Simulation summary

optB88-vdW//rev-vdW-DF2 predicts that atomic H adsorbed on Mo(110) precovered with 1.1 PhEt per nm² (1.75 nm² cell, PhEt: ethylbenzene) (remark: the same calculation in rev-vdW-DF2 missed its lab check on clean surfaces; the clean surface's cell may differ in width) has an adsorption energy penalty vs. the clean surface (positive = weaker binding) of 0.01 eV.
ωB97M-V//r²SCAN+rVV10 predicts that the reaction N-H* + SiHCl3 → N-SiHCl2* + HCl (first ligand exchange) on β-Si3N4(0001) with mixed NH2 (6.0 per nm²) and NH (6.0 per nm²) termination (in-plane supercell area 1.50 nm²) (remark: r2SCAN+rVV10 missed its lab check on barriers; a lower path may exist) has a ΔE‡ measured from the infinitely separated reactants of -0.11 eV and a backward barrier from the adsorbed products of 0.67 eV.
r2SCAN meta-GGA predicts that a complex of C on the O site and C on the O site in monoclinic HfO2 (O site (4 × Hf, 2.14–2.25 Å) + O site (3 × Hf, 2.04–2.14 Å), q = -2) has a partial charge q from Bader analysis of one Hf atom 2.0 Å away from the defect center, the lower in signed value of 2 types there of 2.37 e, a partial charge q from Bader analysis of one Hf atom 2.0 Å away from the defect center, the higher in signed value of 2 types there of 2.43 e, a Bader charge on a single Hf atom at 2.4 Å from the defect centre of 2.54 e, a Bader charge on a single O atom at 2.6 Å from the defect centre of -1.34 e, a Bader charge on a single O atom at 2.8 Å from the defect centre of -1.36 e and a Bader charge on a single Hf atom at 2.8 Å from the defect centre of 2.41 e.
r2SCAN meta-GGA gives Cl segregated to the coincidence interface between Mo(110) and body-centered cubic Ta(110) (0.63 nm² of interface per solute atom, supercell with 9:8 surface cells, rotation angle 19.5°, in-plane strains in Ta of 1.1% and 1.1%) (remark: not checked against measurements; an idealized interface, with no sites tried inside the Ta; an atom of the conductor has entered the other material) a surface segregation energy, substitutional solute in bulk Mo to the Mo fracture surface, negative if bound of -7.37 eV.
r²SCAN+rVV10 predicts that hexamethyldisilazane adsorbed on pristine (100) surface of TiN (in-plane cell area 1.16 nm²) has a shortest distance from the molecule's H to the surface's Ti of 2.36 Å and a Q_Bader(adsorbate) of -0.10 e.
r²SCAN ΔSCF on r²SCAN+rVV10 geometries predicts that a Hf atom (in C12H27HfO3; bonded to 3 O, and to 3 O of the surface) of the adsorbed product of the step O-H* + Hf(OtBu)4 → O-Hf(OtBu)3* + tBuOH on hydroxylated (0001) surface of α-Al2O3 with a bridging OH density of 15.3 nm⁻² (areal coverage of 0.73 per square nanometer) (remark: its lab check passed, but had no case like this; its calibration, in a metal, may not carry over; the product may have lower forms; less sure for a transition metal in a compound) has a Hf 4f7/2 binding energy (referenced to the vacuum level of the adsorbate-free surface, calibrated to one measured line) of 19.93 eV.
HISS gives an As dangling bond (backed by two Ga and one As) near the interface of Al2O3 on As-terminated GaAs(001) (1.2 Å into the GaAs from interface 1, the upper As-terminated (001) face of GaAs against Al2O3, total charge +1, reaction: As-H + H in a bond of the channel → bare As + H2) (remark: one path at one site in one model; a route with other bond changes is lower; the bonds that change differ from those named; an end point may not be fully relaxed; not checked against measurements) an E(TS) − E(neutral DB) − E(H2, gas) − E(hole at GaAs VBM) of 1.56 eV.
PBE0-D3(BJ)/SMD//B3LYP-D4 gives the aqueous cleavage of the Si-O bond of Si-OH at a corner of the cube Si8O12, whose other corners bear H (a cluster model of SiO2) by HF with H3O⁺ (3 additional explicit water molecules, 1 M preassociated etchant, associative pathway) (remark: this method missed its lab check) a Gibbs free energy barrier at 25 °C (largest rise from the reactants or any preceding minimum) of 74.5 kJ/mol and a base-10 logarithm of the per-bond Eyring rate in s⁻¹ at 25 °C and a pre-associated etchant concentration of 1 mol L⁻¹ of -0.3.
r²SCAN+rVV10 gives the reaction HfCl4 → HfCl3* + Cl* (dissociative adsorption) on bare rutile TiO2(110) (1.15 nm² cell) (remark: not checked against measurements; sensitive to the slab's thickness) an adsorption energy before reaction (negative if bound) of -2.22 eV, a ΔE_rxn from the separated reactants to the product of -1.85 eV and a reaction energy at the most stable site found, from separated reactants to product of -3.15 eV.
DD-PBE0 on HSE06 geometries gives C on B's site in BN in F-43m (charge 0, spin 1/2, about C3v symmetry, nucleus: N with 1 C at 1.46 Å and 3 B at 1.56 to 1.60 Å, 1.46 Å from the atom with the most spin, mean of 3 alike) (remark: this charge is never the stable one) a ¹⁴N isotropic hyperfine coupling constant of -4.65 MHz, a ¹⁴N dipolar HFCC A_dip (A∥ = A_iso + 2A_dip) of 0.91 MHz, a quadrupolar coupling constant CQ for nitrogen-14 of 2.33 MHz and a local spin population from Voronoi analysis of 0.005 electrons.
harmonic transition-state theory on RPBE//rev-vdW-DF2 gives scission of a ring bond in cyclo[C(C)CCCCHCH]*, yielding CC(C)CHCHCC*, on Ru(10-15) a log10 k_fwd (s⁻¹) at 200 °C of 6.2, a log10 k_fwd (s⁻¹) at 300 °C of 7.5, a log10 k_fwd (s⁻¹) at 400 °C of 8.4 and a log10 of the reverse rate coefficient in s⁻¹ at 300 °C of -0.8.
PBE0-D3(BJ)//ωB97X-D3(BJ) gives dissociative electron capture by gaseous TiClBr2 to give TiBr2 + Cl⁻ (remark: not checked against measurements) a thermodynamic threshold energy at 0 K of 0.89 eV.
r²SCAN+rVV10 predicts that a wurtzite AlN(0001) slab between two NbN(110) contacts held at equal potential (8-cation-layer monodomain film, abrupt interfaces, NaCl-type NbN strained to match) (remark: not checked against measurements) has an out-of-plane polarisation at the film centre normalised to the bulk value of 98 %.
optB88-vdW//rev-vdW-DF2 predicts that the reaction Al(CH2CHCH2)Cl2* → Al(CH2CHCH2)Cl* + Cl* on Al/Ir-terminated IrAl(110) (remark: the same calculation in rev-vdW-DF2 missed its lab check) has a reaction barrier measured from the adsorbed reactant of 0.23 eV and an apparent activation energy relative to the gas-phase reactant of -2.54 eV.
detailed balance with unit sticking on r²SCAN+rVV10//rev-vdW-DF2 predicts that SiClF3 adsorbed on the Co/Si-terminated CoSi(100) surface (remark: the same calculation in rev-vdW-DF2 missed its lab check on binding energies; the slab's lower magnetic state isn't used) has a log10 k_des(200 °C) in s⁻¹ of 10.8, a log10 k_des(300 °C) in s⁻¹ of 11.6 and a log10 k_des(400 °C) in s⁻¹ of 12.1.
ωB97M-V/SMD//B3LYP-D4 predicts that the intermediate in the aqueous cleavage of the Si-O bond of Si(OH)2-O in the ring Si(OH)2O(Si(OH)2O)2 (a cluster model of strained SiO2) by OH⁻ (3 further explicit waters, etchant at 1 mol/L, associative path; at this point: adduct) has a Wiberg bond index (WBI) for the Si-O bond to the departing group of 0.53, an IAO atomic charge at the Si centre of 1.87 e and a charge of the departing O atom in the intrinsic atomic orbital basis of -1.04 e.
r2SCAN meta-GGA predicts that an O atom (bonded to 2 In and 1 Ga; 3.83 Å from the defect) at an O vacancy (charge +2; the missing O was bonded to 2 In and 1 Zn; nearest metals In at 1.9 Å, In at 2.3 Å, Zn at 2.4 Å, Ga at 3.4 Å and Ga at 3.5 Å) in InGaZnO4 with an amorphous structure (remark: not checked against measurements; a learned potential made the glass; includes a lasting rearrangement of the glass; without the cell's charged background, about 0.2 eV higher per unit of positive charge; with the core hole its sign may differ) has an O 1s BE shift (initial state only) vs. mean O BE of the defect-free film of -0.48 eV and a change in the atom's initial-state O 1s binding energy on introducing the defect of 0.02 eV.
ωB97M-V//ωB97X-D3(BJ) gives the gas-phase dissociation c-C3F6⁺ (rearranged) → C3F5⁺ (SMILES F[C]1C(F)(F)C1(F)F) (rearranged) + F (parent molecule: hexafluorocyclopropane) (remark: not checked against measurements) a reaction energy for dissociation at 0 K of 1.48 eV.
r²SCAN+rVV10 gives wurtzite AlN alloyed with Sr and Si at 8.33% and 8.33% of the cation sites, respectively (fully relaxed, single Al40Sr4Si4N48 SQS, single domain) (remark: not checked against measurements) a piezoelectric stress coefficient e33 of 1.26 C/m2, a piezoelectric stress coefficient e31 of -0.44 C/m2, a piezoelectric stress coefficient e15 of -0.41 C/m2 and an effective piezoelectric stress coefficient e31,f of a clamped film of -0.84 C/m2.
ωB97X-D3(BJ) gives the reactant complex (RC) for the ligand-exchange reaction Al(CH3)2Cl + AlH(CH3)2 → AlH(CH3)Cl + Al(CH3)3 in the gas phase (singlet state) an Al–C separation for the bond that undergoes scission in the reaction of 1.94 Å, a bond order (Mayer) of the Al–C bond broken on going from reactants to products of 1.12, an Al–H separation for the bond that undergoes scission in the reaction of 1.72 Å, a bond order (Mayer) of the Al–H bond broken on going from reactants to products of 0.47, a r_Al–H (bond formed during the reaction) of 1.72 Å and an Al–H Mayer BO (bond made in the reaction) of 0.47.
ωB97M-V//ωB97X-D3(BJ) predicts that the gas-phase reaction Mo(cyclo[CH2CHCHCHCHCHCH])(CO)2 + Si(NH2)4 → MoH(cyclo[CH2CHCHCHCHCHCH])(NHSi(NH2)3)(CO)2 (second reactant: a molecular model of an amino group; surface modeled: silicon nitride) (remark: not checked against measurements) has a heat of reaction ΔH at 298 K of -35.0 kJ/mol, a ΔrG(100 °C, 1 bar) of 32.9 kJ/mol, a ΔrG(200 °C, 1 bar) of 52.1 kJ/mol, a ΔrG(300 °C, 1 bar) of 71.1 kJ/mol and a ΔrG(400 °C, 1 bar) of 90.2 kJ/mol.
r²SCAN ΔSCF predicts that the O atom (of those within 4 Å) whose 1s level changes most at an O vacancy (charge +2) in a-InGaZnO (In:Ga:Zn = 10:1:1) (remark: not checked against measurements; a learned potential made the glass; some sites aren't minima in HSE06; some sites include a lasting rearrangement of the glass) has a 1σ width of the O 1s core-level shift (CLS) distribution for 16 sites of 0.34 eV.
r2SCAN meta-GGA predicts that an In atom (bonded to 6 O at 2.12 to 2.63 Å) in a-InGaZnO (In:Ga:Zn = 2:2:1) (quenched sample no. 6, free of defects) (remark: such values missed their lab check, which had only other elements; a learned potential made the glass; the sign means little, as η is near 1) has a ¹¹⁵In quadrupole coupling C_Q (eQV_zz/h) of 207 MHz and a η (EFG) of 0.98.
transition-state theory on r²SCAN+rVV10 predicts that one Kr atom in a-SiBCN (8 at.% H, Si28B24N54C8H10 supercell) (remark: not checked against measurements; the glass is a bond-switching model; may hold only below about 10^5 Pa; uncertain by an order of magnitude or more; a real film may be far more permeable) has a log10 P (P in mol m⁻¹ s⁻¹ Pa⁻¹, dilute gas, 25 °C, median of 5 cells) of -52.0.